Simulation summary

Task: estimate the r2SCAN+rVV10 result for a loss peak (mostly the O-H stretch of OH bonded to Si; the higher in wavenumber of 2 such) in the infrared difference spectrum (after less before, reacting groups only, field normal to the surface, 20 cm-1 line width) of the step O-H* + SiH2I2 → O-SiH2I* + HI on amorphous SiO2 with a surface OH density of 4.1 nm⁻² (cell area 1.5 nm²) (remark: such values missed their lab check in r2SCAN+rVV10; one small patch, and a learned potential made the glass; the product may have lower forms).
Answer: ν̃_harm 3861 cm⁻¹

Q: What does r²SCAN give for a V_Si-H_i pair in diamond cubic Si [Fd-3m, no. 227] (charge 0, Cs symmetry, local vibrational mode: the 2nd highest of 3, a bend or wag of H across its bond to Si)?
A: The ν_harm is 616 cm⁻¹, the harmonic vibrational frequency (64-site supercell, single k-point) is 621 cm⁻¹ and the wavenumber ν̃ in the harmonic approximation (Si-30 replacing one Si-28 atom 1.49 Å away from the defect's H) is 615 cm⁻¹.